DFT results

[r2SCAN meta-GGA] Mg4Zr5 [I4/mmm]: mean Bader basin volume (Mg) = 9.3 Å³, mean Bader basin volume (Zr) = 33.2 Å³
[r2SCAN meta-GGA] Ba₂Pt₇Ga₁₂ [#174]: mean Bader basin volume (Ba) = 23.4 Å³, mean Bader basin volume (Pt) = 23.4 Å³, mean Bader basin volume (Ga) = 14.1 Å³
[r2SCAN meta-GGA] Sc₃CuSi₃ [#12]: mean Bader basin volume (Sc) = 11.6 Å³, mean Bader basin volume (Cu) = 15.7 Å³, mean Bader basin volume (Si) = 22.8 Å³
[r2SCAN meta-GGA] Mn₂GeS₄ [#227]: mean Bader basin volume (Mn) = 11.0 Å³, mean Bader basin volume (Ge) = 14.1 Å³, mean Bader basin volume (S) = 24.9 Å³
[r2SCAN meta-GGA] Sc₂AuZn₃ [#69]: mean Bader basin volume (Sc) = 11.6 Å³, mean Bader basin volume (Au) = 26.7 Å³, mean Bader basin volume (Zn) = 18.3 Å³
[r2SCAN+rVV10] C₁₄H₁₄N₄O₃ [#2]: mean Bader basin volume (C) = 9.8 Å³, mean Bader basin volume (H) = 6.2 Å³, mean Bader basin volume (O) = 15.1 Å³, mean Bader basin volume (N) = 11.5 Å³
[r2SCAN meta-GGA] HoGa3 [Pm-3m]: mean Bader basin volume (Ho) = 15.9 Å³, mean Bader basin volume (Ga) = 19.7 Å³
[r2SCAN meta-GGA] Rh₂AuBe₃ [#123]: mean Bader basin volume (Rh) = 20.3 Å³, mean Bader basin volume (Au) = 20.5 Å³, mean Bader basin volume (Be) = 2.1 Å³
[r2SCAN meta-GGA] Zr₂TiIn₃ [#65]: mean Bader basin volume (Zr) = 18.3 Å³, mean Bader basin volume (Ti) = 14.6 Å³, mean Bader basin volume (In) = 25.2 Å³
[r2SCAN meta-GGA] Co₂AuGe₄ [#166]: mean Bader basin volume (Co) = 12.0 Å³, mean Bader basin volume (Au) = 21.8 Å³, mean Bader basin volume (Ge) = 15.4 Å³
[r2SCAN meta-GGA] Ti₂CoPt₂CuZn₂ [#115]: mean Bader basin volume (Ti) = 9.3 Å³, mean Bader basin volume (Co) = 13.3 Å³, mean Bader basin volume (Pt) = 21.5 Å³, mean Bader basin volume (Cu) = 13.3 Å³, mean Bader basin volume (Zn) = 11.6 Å³
[r2SCAN meta-GGA] CaCo2Ga [R-3m]: mean Bader basin volume (Ca) = 15.8 Å³, mean Bader basin volume (Co) = 19.3 Å³, mean Bader basin volume (Ga) = 20.9 Å³
[r2SCAN meta-GGA] CaIr2O6 [Pnma]: mean Bader basin volume (Ca) = 11.1 Å³, mean Bader basin volume (Ir) = 11.5 Å³, mean Bader basin volume (O) = 11.8 Å³
[r2SCAN+rVV10] Rb₄CePa₃S₁₂ [#229]: mean Bader basin volume (Rb) = 28.8 Å³, mean Bader basin volume (Ce) = 18.1 Å³, mean Bader basin volume (Pa) = 18.4 Å³, mean Bader basin volume (S) = 32.9 Å³
[r2SCAN meta-GGA] Ca₃Pd₅Zn₆ [#59]: mean Bader basin volume (Ca) = 13.4 Å³, mean Bader basin volume (Pd) = 23.1 Å³, mean Bader basin volume (Zn) = 16.1 Å³
[r2SCAN meta-GGA] Ca3Mg2Ag3 [P63/mcm]: mean Bader basin volume (Ca) = 17.0 Å³, mean Bader basin volume (Mg) = 9.6 Å³, mean Bader basin volume (Ag) = 43.1 Å³
[r2SCAN+rVV10] K₃AlBi₂ [#72]: mean Bader basin volume (K) = 26.8 Å³, mean Bader basin volume (Al) = 14.6 Å³, mean Bader basin volume (Bi) = 68.5 Å³
[r2SCAN meta-GGA] calcio-olivine (Ca₂SiO₄): mean Bader basin volume (Ca) = 12.2 Å³, mean Bader basin volume (Si) = 2.9 Å³, mean Bader basin volume (O) = 17.2 Å³
[r2SCAN meta-GGA] Ag₄Zn₃ [#191]: mean Bader basin volume (Ag) = 18.1 Å³, mean Bader basin volume (Zn) = 13.4 Å³
[r2SCAN+rVV10] K₃PbPu₃Se₈ [#166]: mean Bader basin volume (K) = 22.1 Å³, mean Bader basin volume (Pb) = 25.7 Å³, mean Bader basin volume (Pu) = 20.7 Å³, mean Bader basin volume (Se) = 38.6 Å³
[r2SCAN+U] SrFeF₄ [#140]: mean Bader basin volume (Sr) = 16.0 Å³, mean Bader basin volume (Fe) = 11.9 Å³, mean Bader basin volume (F) = 15.0 Å³
[r2SCAN meta-GGA] MgHf₂Pd₃ [#164]: mean Bader basin volume (Mg) = 5.8 Å³, mean Bader basin volume (Hf) = 14.0 Å³, mean Bader basin volume (Pd) = 23.9 Å³
[r2SCAN meta-GGA] YMgCu₂ [#225]: mean Bader basin volume (Y) = 15.6 Å³, mean Bader basin volume (Mg) = 6.7 Å³, mean Bader basin volume (Cu) = 25.1 Å³
[r2SCAN meta-GGA] Ti5As3N [P63/mcm]: mean Bader basin volume (Ti) = 10.1 Å³, mean Bader basin volume (As) = 21.8 Å³, mean Bader basin volume (N) = 11.0 Å³